DFT results

We ran rev-vdW-DF2//r2SCAN+rVV10 on the reaction Cl* + H* → HCl(g) (recombinative desorption) at neighbouring atoms of two dimers in one row (Ge-Cl and Ge-H) on otherwise clean germanium(001)-2×1 with one phosphorus atom bonded to the first atom as its dimer partner (2.56 nm² cell) (remark: r2SCAN+rVV10 missed its lab check on barriers) and found that its activation barrier is 1.57 eV, its reverse barrier (from the adsorbed products) is 0.19 eV and its overall barrier (largest rise from any state to a later one, desorption included) is 1.71 eV.

We ran r2SCAN+rVV10 on the reaction NH2* + H2O2 → OOH* + NH3 (surface group's replacement) on amorphous Si3N4 with 4.3 NH2 and 4.3 NH per nm² (1.16 nm² cell) (remark: not checked against measurements; its edge-sharing tetrahedra may be unusually reactive; one patch of a glass that a learned potential made) and found that its activation barrier (from the adsorbed state) is 1.14 eV, its transition-state energy (relative to the separated reactants) is 0.08 eV and its reverse barrier (from the adsorbed products) is 0.93 eV.

We ran rev-vdW-DF2//r2SCAN+rVV10 on the etch step (*Ge)2(*GeCl)GeCl + H2O(g) → (*Ge)2GeCl(OH) + *GeHCl (H2O breaking the Ge-Ge dimer bond) on (2×1)-reconstructed Ge(100) surface with each dimer atom capped by a single Cl (1.28 nm² cell) (remark: r2SCAN+rVV10 missed its lab check on barriers) and found that its activation barrier (from the adsorbed state) is 1.39 eV and its overall barrier (largest rise from any state to a later one) is 1.39 eV.

We ran RPBE//r2SCAN+rVV10 on the ligand transfer F* + CH3COOH → CH3COO* + HF, which hands CH3COO to a top Hf atom (originally bonded to 5 F and 3 O) on fluorinated monoclinic HfO2(-111) surface at a F coverage of 18.3 nm⁻² (1.31 nm² cell) (remark: r2SCAN+rVV10 missed its lab check on barriers; a lower path may exist; other bonds change too; the saddle may be that of another motion; the starting site has a lower form; the surface is metastable, as it has a lower form) and found that its activation barrier (from the adsorbed state) is 2.00 eV, its transition-state energy (relative to the separated reactants) is 1.70 eV and its reverse barrier (from the adsorbed products) is 0.72 eV.

We ran HSE06-D3(BJ)//r2SCAN+rVV10 on the ligand transfer F* + Si(CH3)3(OCH3) → OCH3* + SiF(CH3)3, which hands OCH3 to a top Si atom (originally bonded to 3 O and 1 F) on (101) surface of α-cristobalite SiO2 with 4.9 F/nm² (1.63 nm² cell) (remark: r2SCAN+rVV10 missed its lab check on barriers; a higher saddle may lie on the way) and found that its activation barrier (from the adsorbed state) is 1.23 eV, its transition-state energy (relative to the separated reactants) is 0.74 eV, its reverse barrier (from the adsorbed products) is 1.38 eV and its overall barrier (largest rise from any state to a later one, desorption included) is 1.23 eV.

When the etch step CH3Cl(g) → CH3 (on 1 As) + Cl (on 1 Ga) (CH3Cl breaking its C-Cl bond) on bare (110)-oriented GaAs substrate (1.35 nm² cell) is calculated with HSE06-D3(BJ)//r2SCAN+rVV10 (remark: not checked against measurements), the activation barrier (from the adsorbed state) is 0.73 eV, the transition-state energy (relative to the separated reactants) is 0.16 eV, the reverse barrier is 1.73 eV and the overall barrier (largest rise from any state to a later one) is 0.73 eV.

We ran HSE06-D3(BJ)//r2SCAN+rVV10 on the reaction O-H* + O-ZnEt* → (O)2Zn* + C2H6 (later ligand exchange; following O-H* + ZnEt2 → O-ZnEt* + C2H6; the grafted Zn is bonded to one O and two OH of the surface) on (010)-oriented β-Ga2O3 with a hydroxylated surface, 5.8 terminal and 5.8 bridge-bonded OH per nm² (1.37 nm² cell) (remark: r2SCAN+rVV10 missed its lab check on barriers; a higher saddle may lie on the way) and found that its activation barrier is 1.32 eV and its reverse barrier (from the adsorbed products) is 1.67 eV.

We ran ωB97M-V//r2SCAN+rVV10 on the reaction O-H* + O-TaCl4* → (O)2TaCl3* + HCl (later ligand exchange; following O-H* + TaCl5 → O-TaCl4* + HCl; the grafted Ta is bonded to one O and two OH of the surface) on hydroxylated α-Al2O3(0001) surface (15.3 bridging OH nm⁻²) (1.37 nm² cell) (remark: r2SCAN+rVV10 missed its lab check on barriers; a higher saddle may lie on the way) and found that its activation barrier is 0.76 eV, its reverse barrier (from the adsorbed products) is 0.31 eV and its overall barrier (largest rise from any state to a later one, desorption included) is 0.79 eV.

When the reaction PH3(g) → PH2* + H* (dissociative adsorption) at the two atoms of one dimer (bare Si and bare Si) on 3C-SiC(001)-2×1, otherwise covered with H (1.52 nm² cell) is calculated with r2SCAN+rVV10 (remark: this method missed its lab check on barriers), the activation barrier (from the adsorbed state) is 0.40 eV, the transition-state energy (relative to the separated reactants) is -0.79 eV and the reverse barrier is 2.48 eV.

We ran rev-vdW-DF2//r2SCAN+rVV10 on the reaction O-H* + InMe2(dmp) → O-InMe(dmp)* + CH4 (first ligand exchange; dmp = 3-dimethylaminopropyl) on amorphous InGaZnO4 with 6.9 OH per nm² (1.16 nm² cell) (remark: r2SCAN+rVV10 missed its lab check on barriers; one patch of a glass that a learned potential made) and found that its activation barrier (from the adsorbed state) is 0.60 eV, its transition-state energy (relative to the separated reactants) is -0.41 eV, its reverse barrier (from the adsorbed products) is 1.76 eV and its overall barrier (largest rise from any state to a later one, desorption included) is 0.60 eV.

When the etch step (*Si)2(*SiH)Ge(OH) + H2O(g) + H2O(g) → (*Si)2Ge(OH)2 + *SiH2 + H2O(g) (H2O breaking the Ge-Si dimer bond, with a second H2O as the proton's relay) on Si0.5Ge0.5(100)-(2×1), with one H on each dimer atom (at the Ge that starts bonded to O at 1.81, Si at 2.40, Si at 2.41 and Si at 2.46 Å, whose 2.46 Å bond breaks, 1.22 nm² cell) is calculated with HSE06-D3(BJ)//r2SCAN+rVV10 with a ωB97M-V cluster correction (remark: r2SCAN+rVV10 missed its lab check on barriers; a lower path may exist; one random arrangement of the alloy; the saddle may be that of another motion), the activation barrier (from the adsorbed state) is 1.63 eV, the transition-state energy (relative to the separated reactants) is 0.72 eV and the reverse barrier (from the adsorbed products) is 1.39 eV.

We ran HSE06-D3(BJ)//r2SCAN+rVV10 on the reaction O-InMe(dmp)* + H2O → O-In(OH)(dmp)* + CH4 (co-reactant's ligand exchange; following O-H* + InMe2(dmp) → O-InMe(dmp)* + CH4; the grafted In is bonded to one O and one OH of the surface; dmp = 3-dimethylaminopropyl) on hydroxylated wurtzite ZnO(0001), with 5.6 bridging OH per nm² (1.08 nm² cell) (remark: r2SCAN+rVV10 missed its lab check on barriers; a higher saddle may lie on the way; other bonds change too; the polar slab has an unscreened field; the reference surface relaxed to a lower form) and found that its activation barrier (from the adsorbed state) is 1.56 eV, its transition-state energy (relative to the separated reactants) is 0.54 eV, its reverse barrier (from the adsorbed products) is 1.06 eV and its overall barrier (largest rise from any state to a later one, desorption included) is 1.56 eV.

When the reaction Ti-O + H2 → Ti-H + H-O of one molecule with one Ti-O bond in amorphous SrTiO3 (at one 1.74 Å bond picked as typical, with the attacked Ti bonded to 5 O, and the leaving O to 1 Ti and 3 Sr at angles of 111°, 127° and 142° to the bond) is calculated with PBE0-D3(BJ) on r2SCAN+rVV10 geometries (remark: barely checked against measurements; a learned potential made the glass; other bonds change too; probably about 0.2 eV too low, to judge by coupled cluster on molecules; the search is unsure in glasses with a metal; reducing the cations instead may be far more favourable; includes the molecule's move from another atom, where it may react more easily; the attacked bond doesn't fully break), the activation barrier (from the molecule's lowest state beside the bond) is 1.09 eV.

We ran ωB97M-V//r2SCAN+rVV10 on the ligand transfer F* + NbCl5 → Cl* + NbFCl4, which hands Cl to a top Al atom (originally bonded to 5 F) on α-AlF3(01-12) at the pentacoordinated surface site (1.92 nm² cell) (remark: r2SCAN+rVV10 missed its lab check on barriers; no saddle was found; the ligand ends on another atom) and found that its activation barrier (from the adsorbed state) is 1.78 eV.

When the reaction O-H* + O-InCl2* → (O)2InCl* + HCl (later ligand exchange; following O-H* + InCl3 → O-InCl2* + HCl; the grafted In is bonded to one O and one OH of the surface) on hydroxylated bixbyite In2O3(111) surface with a bridging OH density of 3.4 nm⁻² (1.78 nm² cell) is calculated with ωB97M-V//r2SCAN+rVV10 (remark: r2SCAN+rVV10 missed its lab check on barriers), the activation barrier is 2.37 eV, the reverse barrier (from an intermediate) is 0.17 eV and the overall barrier (largest rise from any state to a later one, desorption included) is 2.78 eV.

When the reaction N2H4 → NHNH2* + H* (dissociative adsorption) on bare TiN(100) facet (1.16 nm² cell) is calculated with RPBE//r2SCAN+rVV10 (remark: r2SCAN+rVV10 missed its lab check on barriers; its electronic state is in doubt), the activation barrier (from the adsorbed state) is 0.77 eV, the transition-state energy (relative to the separated reactants) is 0.50 eV and the reverse barrier is 0.02 eV.